AlRu [Pm-3m], Zn randomly substituted for Ru, Ru-site fraction 6%, overall site fraction 2.8/100 by PBEsol -> root-mean-square displacement of the atoms from their lattice sites 0.06 Å, largest principal strain against the perfect crystal at equal volume (in any cell, uncertain by up to 2 points) 0.3 %